First-principles data

compound & space group & system & method & remark & result & experiment \\
\hline
monoclinic Zn₂SnAs₃ & Cc & - & r2SCAN meta-GGA & - & mean atomic volume 24.1 Å³ per atom & - \\
hexagonal TlBr & P6₃/mmc & Zn atom occupying a Tl lattice site, sublattice concentration 1/18 & TPSSh & - & calculated maximum bandgap in the neighbourhood of the Fermi energy 1.377 eV; calculated HOMO-LUMO gap 0.919 eV; net spin magnetic moment per cell 1 μB; highest spin magnetic moment among all atomic sites 0.193 μB & undoped TlBr (CsCl type, Pm-3m): band gap = 2.68 eV (indirect) \\
orthorhombic Ca₂PtAu & Amm2 & neutral Ca antisite on the Au site, 24 atoms/cell & GAM & - & DOS near EF (about ±0.4 eV) 0.465 states/eV per atom & - \\
monoclinic KAuCdS₂ & P2/c & - & r2SCAN+rVV10 & - & enthalpy of formation -0.86 eV/atom & - \\
tetragonal FeRh₄AuGa₂ & P4/mmm & neutral Fe antisite on the Ga site (next to 4 Fe and 8 Rh), 32-atom host supercell, chemical potentials taken from the elemental phases & MACE-MPA-0 (machine-learned potential) & - & E_f 1.58 eV & - \\
Ca3CdO2S2 & Pmm2 & - & r2SCAN+D4 & doubtful: it includes the strain energy of another functional's geometry & ΔE_mix vs. Pmmn Ca₂OS and Pmmn Cd₂OS -16.00 meV/atom & - \\
Sr2NiGe & R3m & (11-20) surface, 6.3 Å film & r2SCAN meta-GGA & - & WF 2.79 eV & - \\
orthorhombic Ni₄AlGe & Pmc2₁ & Tl atom occupying an Al lattice site, sublattice concentration 1/4 & rev-vdW-DF2 & - & DOS near EF (about ±0.4 eV) 0.546 states/eV per atom & - \\